Relaxed structures from a DFT study of interstitial Be at the B core of the 30° Shockley partial in BAs (F-43m)

They can include metastable forms and reference structures, such as a clean host or a free molecule. Learned potentials proposed many of the starting structures, and made any amorphous part.

The defect in the perfect supercell (As288B288Be), relaxed in r2SCAN:
577
Lattice="17.5808 -16.5754 0 17.5808 16.5754 0 0 0 13.5337" pbc="T T T"
As 17.58 -14.502 0
B 19.534 -13.81 0
As 13.67 -11.742 0.001
As 19.534 -11.737 0.001
B 15.625 -11.051 0.001
B 21.489 -11.046 0.001
As 9.765 -8.978 0.001
As 15.625 -8.978 0.002
As 21.489 -8.971 0.003
B 11.718 -8.288 0.002
B 17.579 -8.287 0.003
B 23.447 -8.28 0
As 11.718 -6.216 0.001
As 17.578 -6.214 0.004
As 23.439 -6.205 0.017
B 7.812 -5.524 0
B 13.671 -5.525 0.002
B 19.531 -5.522 0.006
As 7.812 -3.452 0
As 13.67 -3.453 0.001
As 19.526 -3.451 0.006
As 25.302 -3.39 0.04
B 9.765 -2.762 0
B 15.623 -2.762 0.003
B 21.479 -2.757 0.01
As 3.906 -0.689 -0.001
As 9.765 -0.69 -0.001
As 15.624 -0.69 0.001
As 21.481 -0.686 0.007
As 27.338 -0.695 0.016
B 5.859 0.002 -0.001
B 11.718 0 -0.001
B 17.576 0.002 0.003
B 23.433 0.005 0.009
B 29.297 -0.01 -0.001
As 5.859 2.074 -0.001
As 17.578 2.073 0.001
As 23.436 2.077 0.006
As 29.295 2.067 0.002
B 19.53 2.765 0.003
B 25.391 2.763 0.006
B 31.251 2.759 0.001
As 19.532 4.837 0
As 25.392 4.835 0.003
B 21.485 5.528 0.002
B 27.345 5.525 0.002
As 21.486 7.599 -0.001
B 23.439 8.29 0.001
As 23.44 10.361 -0.001
Be 26.996 -4.586 0.6
B 28.347 -5.541 1.633
B 16.603 -13.812 1.692
As 16.602 -11.74 1.693
As 22.463 -11.739 1.692
B 12.694 -11.051 1.693
B 18.556 -11.048 1.693
As 12.695 -8.978 1.693
As 18.556 -8.976 1.694
As 24.412 -8.979 1.694
B 8.789 -8.287 1.693
B 14.648 -8.288 1.694
B 20.509 -8.284 1.696
As 8.789 -6.215 1.692
As 14.647 -6.216 1.694
As 20.504 -6.211 1.701
B 10.742 -5.525 1.693
B 16.6 -5.524 1.696
B 22.452 -5.513 1.714
As 4.883 -3.452 1.69
As 10.742 -3.453 1.692
As 16.599 -3.452 1.695
As 22.431 -3.443 1.717
B 6.836 -2.761 1.691
B 12.694 -2.762 1.693
B 18.55 -2.76 1.699
B 30.309 -2.757 1.679
B 24.364 -2.727 1.737
As 0.976 -0.689 1.69
As 6.836 -0.689 1.691
As 12.695 -0.691 1.691
As 18.552 -0.689 1.696
As 24.397 -0.665 1.716
As 30.278 -0.686 1.693
B 2.929 0.002 1.691
B 8.789 0.001 1.691
B 14.648 0 1.692
B 20.504 0.004 1.699
B 26.356 0.005 1.713
B 32.233 0.001 1.69
As 2.929 2.074 1.692
As 8.789 2.073 1.69
As 14.649 2.072 1.69
As 20.506 2.075 1.696
As 26.365 2.075 1.7
As 32.23 2.073 1.692
B 4.883 2.764 1.691
B 10.743 2.763 1.689
B 16.601 2.764 1.692
B 22.459 2.767 1.698
B 28.32 2.761 1.695
As 10.744 4.835 1.687
As 16.603 4.836 1.689
As 22.461 4.838 1.694
As 28.322 4.834 1.694
B 6.837 5.524 1.691
B 12.697 5.525 1.686
B 18.556 5.527 1.691
B 24.415 5.527 1.695
As 12.7 7.597 1.681
As 18.557 7.598 1.688
As 24.416 7.599 1.693
B 8.795 8.257 1.68
B 14.651 8.288 1.684
B 20.51 8.29 1.69
As 14.653 10.358 1.68
As 20.511 10.361 1.689
B 16.605 11.051 1.686
B 22.464 11.052 1.691
As 16.605 13.122 1.686
B 18.558 13.814 1.688
As 26.313 -6.252 1.78
As 28.341 -3.387 1.78
As 17.58 -14.502 3.384
B 19.533 -13.811 3.384
As 13.672 -11.74 3.385
As 19.532 -11.739 3.385
B 15.625 -11.05 3.385
B 21.485 -11.048 3.385
As 9.765 -8.977 3.385
As 15.624 -8.978 3.386
As 21.483 -8.977 3.387
B 11.718 -8.287 3.385
B 17.578 -8.286 3.387
B 23.436 -8.285 3.389
As 11.718 -6.215 3.384
As 17.573 -6.215 3.389
As 23.412 -6.213 3.409
B 7.813 -5.524 3.383
B 13.671 -5.525 3.385
B 19.524 -5.522 3.393
B 25.356 -5.522 3.436
As 7.813 -3.452 3.383
As 13.67 -3.453 3.385
As 19.518 -3.45 3.396
As 31.258 -3.452 3.383
As 25.38 -3.443 3.402
B 3.907 -2.761 3.381
B 9.766 -2.762 3.383
B 15.623 -2.762 3.387
B 21.466 -2.757 3.405
B 27.333 -2.728 3.435
As 3.906 -0.689 3.382
As 9.765 -0.69 3.383
As 15.623 -0.69 3.385
As 21.476 -0.684 3.396
As 27.335 -0.666 3.408
As 33.208 -0.689 3.382
B 0 0.001 3.382
B 5.859 0.001 3.383
B 11.719 0 3.383
B 17.576 0.002 3.387
B 23.428 0.017 3.404
B 29.298 0.003 3.388
As 5.859 2.073 3.383
As 11.719 2.072 3.381
As 17.578 2.073 3.384
As 23.433 2.084 3.395
As 29.298 2.075 3.387
B 7.812 2.763 3.383
B 13.672 2.763 3.381
B 19.53 2.765 3.386
B 25.388 2.769 3.392
B 31.253 2.764 3.385
As 7.812 4.835 3.383
As 13.673 4.835 3.378
As 19.532 4.837 3.383
As 25.391 4.839 3.388
B 9.766 5.522 3.379
B 15.627 5.526 3.38
B 21.485 5.528 3.386
B 27.345 5.526 3.386
As 9.767 7.594 3.384
As 15.627 7.598 3.377
As 21.486 7.6 3.383
B 11.717 8.293 3.368
B 17.581 8.289 3.38
B 23.44 8.29 3.384
As 11.707 10.37 3.375
As 17.581 10.361 3.377
As 23.441 10.361 3.382
B 13.668 11.051 3.367
B 19.535 11.052 3.38
As 19.535 13.124 3.38
B 15.631 13.815 3.378
B 16.602 -13.812 5.076
As 16.602 -11.74 5.077
As 22.463 -11.739 5.076
B 12.695 -11.049 5.077
B 18.555 -11.049 5.077
As 12.695 -8.978 5.077
As 18.554 -8.977 5.079
As 24.414 -8.976 5.078
B 8.789 -8.286 5.077
B 14.648 -8.287 5.078
B 20.506 -8.285 5.08
B 26.367 -8.287 5.074
As 8.789 -6.215 5.075
As 14.646 -6.215 5.078
As 20.497 -6.213 5.087
As 26.362 -6.214 5.098
B 10.742 -5.524 5.076
B 16.597 -5.524 5.08
B 22.443 -5.519 5.094
B 28.311 -5.515 5.077
As 4.884 -3.452 5.073
As 10.742 -3.453 5.075
As 16.596 -3.453 5.081
As 22.451 -3.447 5.091
As 28.32 -3.445 5.098
B 6.837 -2.761 5.074
B 12.694 -2.763 5.076
B 18.545 -2.76 5.085
B 24.401 -2.752 5.096
B 30.276 -2.759 5.074
As 0.976 -0.689 5.074
As 6.836 -0.689 5.074
As 12.695 -0.692 5.074
As 18.55 -0.688 5.081
As 24.407 -0.682 5.09
As 30.275 -0.688 5.077
B 2.93 0.002 5.074
B 8.789 0.001 5.074
B 14.648 0 5.075
B 20.501 0.006 5.085
B 26.358 0.016 5.093
B 32.23 0.001 5.075
As 2.929 2.074 5.075
As 8.789 2.072 5.074
As 14.649 2.071 5.073
As 20.505 2.077 5.08
As 26.364 2.083 5.086
As 32.23 2.073 5.076
B 4.882 2.764 5.075
B 10.743 2.762 5.072
B 16.601 2.764 5.075
B 22.457 2.772 5.084
B 28.32 2.765 5.08
As 10.743 4.834 5.071
As 16.603 4.835 5.072
As 22.461 4.841 5.08
As 28.322 4.837 5.078
B 6.835 5.527 5.075
B 12.695 5.527 5.067
B 18.556 5.527 5.074
B 24.415 5.53 5.079
As 12.695 7.602 5.064
As 18.558 7.598 5.072
As 24.416 7.6 5.077
B 14.65 8.289 5.067
B 20.511 8.29 5.074
As 14.646 10.36 5.064
As 20.512 10.361 5.072
B 16.602 11.052 5.066
B 22.465 11.052 5.073
As 16.605 13.123 5.071
B 18.559 13.814 5.071
As 17.58 -14.502 6.767
B 19.533 -13.811 6.767
As 13.672 -11.74 6.769
As 19.532 -11.739 6.768
B 15.625 -11.049 6.769
B 21.485 -11.048 6.768
As 9.765 -8.976 6.769
As 15.624 -8.978 6.77
As 21.484 -8.976 6.77
B 11.718 -8.287 6.769
B 17.577 -8.286 6.771
B 23.437 -8.285 6.771
As 11.717 -6.215 6.769
As 17.573 -6.214 6.773
As 23.434 -6.213 6.777
B 7.813 -5.524 6.767
B 13.67 -5.525 6.77
B 19.523 -5.523 6.777
B 25.389 -5.521 6.778
As 7.813 -3.452 6.766
As 13.669 -3.453 6.769
As 19.524 -3.451 6.776
As 31.258 -3.453 6.762
As 25.388 -3.449 6.777
B 3.908 -2.761 6.764
B 9.765 -2.762 6.767
B 15.621 -2.762 6.771
B 21.478 -2.758 6.779
B 27.342 -2.759 6.778
As 3.906 -0.689 6.765
As 9.765 -0.69 6.766
As 15.622 -0.691 6.768
As 21.48 -0.686 6.776
As 27.343 -0.686 6.776
As 33.208 -0.69 6.765
B -0.001 0.001 6.765
B 5.859 0.001 6.766
B 11.719 -0.001 6.765
B 17.575 0.002 6.771
B 23.433 0.007 6.779
B 29.298 0.002 6.77
As 5.859 2.073 6.766
As 11.72 2.069 6.763
As 17.577 2.073 6.768
As 23.435 2.079 6.775
As 29.299 2.074 6.77
B 7.812 2.763 6.766
B 13.672 2.762 6.762
B 19.53 2.766 6.77
B 25.388 2.771 6.776
B 31.252 2.764 6.768
As 7.813 4.835 6.766
As 13.674 4.834 6.759
As 19.532 4.837 6.767
As 25.39 4.84 6.772
B 9.767 5.524 6.762
B 15.627 5.525 6.762
B 21.485 5.53 6.77
B 27.345 5.527 6.77
As 9.767 7.595 6.762
As 15.628 7.597 6.759
As 21.486 7.601 6.767
B 11.72 8.288 6.757
B 17.581 8.289 6.761
B 23.44 8.29 6.768
As 11.72 10.361 6.758
As 17.582 10.361 6.758
As 23.441 10.362 6.766
B 13.674 11.051 6.757
B 19.535 11.052 6.761
As 19.537 13.124 6.762
B 15.63 13.814 6.762
B 28.329 -5.528 8.449
B 12.699 5.521 8.449
As 12.701 7.593 8.446
B 14.653 8.286 8.449
As 14.657 10.358 8.446
B 16.61 11.05 8.448
As 16.612 13.122 8.45
B 16.602 -13.812 8.459
As 16.602 -11.74 8.46
As 22.463 -11.739 8.459
B 12.695 -11.049 8.461
B 18.555 -11.049 8.46
As 12.695 -8.978 8.461
As 18.555 -8.977 8.462
As 24.418 -8.977 8.459
B 8.788 -8.286 8.46
B 14.648 -8.287 8.461
B 20.508 -8.286 8.462
As 8.788 -6.215 8.459
As 14.646 -6.215 8.463
As 20.506 -6.214 8.465
As 26.374 -6.215 8.454
B 10.741 -5.525 8.46
B 16.599 -5.524 8.464
B 22.458 -5.523 8.468
As 4.884 -3.452 8.456
As 10.741 -3.453 8.46
As 16.598 -3.452 8.463
As 22.459 -3.451 8.468
As 28.326 -3.456 8.454
B 6.836 -2.761 8.458
B 12.693 -2.763 8.46
B 18.55 -2.76 8.465
B 24.414 -2.76 8.468
B 30.28 -2.764 8.453
As 0.977 -0.69 8.456
As 6.836 -0.69 8.458
As 12.695 -0.691 8.458
As 18.552 -0.688 8.463
As 24.414 -0.687 8.467
As 30.278 -0.691 8.459
B 2.93 0.002 8.457
B 8.789 0 8.458
B 14.648 -0.001 8.458
B 20.504 0.004 8.465
B 26.367 0.004 8.468
B 32.231 0.001 8.457
As 2.929 2.074 8.458
As 8.79 2.072 8.457
As 14.649 2.07 8.455
As 20.506 2.076 8.463
As 26.368 2.075 8.465
As 32.23 2.072 8.459
B 4.883 2.764 8.458
B 10.745 2.759 8.454
B 16.601 2.763 8.458
B 22.459 2.767 8.465
B 28.322 2.764 8.462
As 10.746 4.829 8.451
As 16.603 4.835 8.455
As 22.461 4.839 8.462
As 28.322 4.836 8.461
B 6.836 5.526 8.458
B 18.556 5.527 8.457
B 24.415 5.529 8.463
As 18.558 7.599 8.454
As 24.416 7.6 8.461
B 8.792 8.287 8.454
B 20.511 8.291 8.457
As 20.513 10.362 8.454
B 22.465 11.052 8.456
B 18.563 13.814 8.452
As 17.58 -14.502 10.15
B 25.395 -5.53 10.134
As 25.405 -3.46 10.147
As 31.271 -3.458 10.136
B 3.908 -2.761 10.148
B 27.353 -2.762 10.133
As 3.906 -0.689 10.149
As 9.765 -0.69 10.15
As 33.209 -0.692 10.147
B 0 0.001 10.148
B 5.859 0.002 10.149
B 11.718 -0.001 10.149
As 5.859 2.073 10.15
As 11.72 2.07 10.147
B 7.813 2.763 10.149
B 13.673 2.76 10.145
As 7.815 4.835 10.147
As 13.676 4.829 10.141
B 9.771 5.518 10.14
B 15.628 5.524 10.145
As 9.777 7.586 10.137
As 15.631 7.595 10.141
As 21.486 7.6 10.15
B 11.728 8.281 10.133
B 17.583 8.289 10.145
As 11.736 10.35 10.127
As 17.588 10.36 10.14
As 23.44 10.362 10.15
B 13.684 11.046 10.133
B 19.538 11.052 10.144
As 19.537 13.124 10.146
B 15.637 13.812 10.139
B 19.533 -13.811 10.15
As 13.672 -11.741 10.152
As 19.533 -11.739 10.151
B 15.625 -11.05 10.152
B 21.486 -11.048 10.151
As 9.765 -8.978 10.152
As 15.625 -8.978 10.153
As 21.486 -8.976 10.153
B 11.718 -8.287 10.152
B 17.578 -8.286 10.154
B 23.441 -8.286 10.152
As 11.717 -6.215 10.152
As 17.578 -6.215 10.156
As 23.442 -6.215 10.155
B 7.812 -5.524 10.151
B 13.67 -5.525 10.153
B 19.532 -5.523 10.158
As 7.812 -3.452 10.15
As 13.67 -3.453 10.152
As 19.528 -3.451 10.157
B 9.765 -2.762 10.151
B 15.622 -2.762 10.154
B 21.481 -2.758 10.156
As 15.623 -0.69 10.152
As 21.482 -0.687 10.156
As 27.348 -0.692 10.154
B 17.576 0.002 10.153
B 23.434 0.004 10.155
B 29.3 -0.001 10.151
As 17.577 2.074 10.151
As 23.437 2.076 10.156
As 29.299 2.072 10.152
B 19.53 2.765 10.153
B 25.392 2.762 10.157
B 31.253 2.763 10.151
As 19.532 4.837 10.15
As 25.392 4.835 10.155
B 21.485 5.529 10.152
B 27.345 5.526 10.153
B 23.439 8.29 10.152
B 16.603 -13.812 11.842
As 16.603 -11.74 11.843
As 22.464 -11.739 11.842
B 12.695 -11.051 11.844
B 18.556 -11.048 11.843
As 12.695 -8.978 11.844
As 18.556 -8.976 11.845
As 24.42 -8.977 11.839
B 8.788 -8.287 11.844
B 14.648 -8.287 11.844
B 20.511 -8.285 11.845
As 8.788 -6.215 11.843
As 14.648 -6.216 11.845
As 26.378 -6.239 11.808
B 10.741 -5.525 11.843
B 16.601 -5.524 11.846
B 22.47 -5.521 11.849
B 28.335 -5.532 11.825
As 4.883 -3.452 11.841
As 10.741 -3.453 11.843
As 16.599 -3.452 11.845
As 28.353 -3.451 11.805
As 22.454 -3.45 11.849
B 6.836 -2.761 11.842
B 12.694 -2.762 11.843
B 18.552 -2.76 11.847
B 24.405 -2.754 11.821
B 30.302 -2.763 11.818
As 0.977 -0.69 11.84
As 6.836 -0.689 11.841
As 12.694 -0.691 11.842
As 18.552 -0.688 11.846
As 24.411 -0.683 11.849
As 30.279 -0.694 11.838
B 2.93 0.002 11.841
B 8.789 0.001 11.841
B 14.648 0 11.843
B 20.505 0.003 11.848
B 26.37 -0.007 11.848
B 32.231 0 11.84
As 2.929 2.074 11.842
As 8.79 2.073 11.84
As 14.648 2.072 11.84
As 20.506 2.075 11.845
As 26.369 2.069 11.85
As 32.23 2.072 11.842
B 4.883 2.764 11.842
B 10.744 2.761 11.838
B 16.601 2.764 11.842
B 22.46 2.766 11.847
B 28.322 2.761 11.845
As 10.746 4.831 11.835
As 16.603 4.835 11.839
As 22.461 4.838 11.844
As 28.322 4.834 11.845
B 6.837 5.527 11.841
B 12.702 5.517 11.83
B 18.556 5.527 11.841
B 24.415 5.527 11.845
As 12.704 7.585 11.823
As 18.557 7.599 11.838
As 24.416 7.599 11.843
B 8.799 8.268 11.821
B 14.655 8.285 11.83
B 20.51 8.29 11.841
As 14.666 10.358 11.822
As 20.511 10.362 11.839
B 16.615 11.049 11.829
B 22.464 11.052 11.841
As 16.61 13.121 11.833
B 18.561 13.814 11.837
As 20.512 -6.213 11.85
B 25.416 -5.545 13.491
As 31.265 -3.462 13.511
B 3.907 -2.761 13.532
B 27.376 -2.781 13.489
As 33.208 -0.691 13.53
B 0 0.001 13.532
As 11.719 2.072 13.531
B 7.813 2.764 13.532
B 13.673 2.763 13.532
As 7.814 4.836 13.531
As 13.674 4.834 13.527
B 9.769 5.523 13.527
B 15.627 5.526 13.53
As 9.779 7.593 13.512
As 15.628 7.597 13.526
B 11.737 8.268 13.51
B 17.581 8.289 13.529
As 11.76 10.334 13.5
As 17.583 10.36 13.527
B 13.701 11.042 13.509
B 19.535 11.052 13.531
As 19.535 13.123 13.53
B 15.632 13.812 13.526
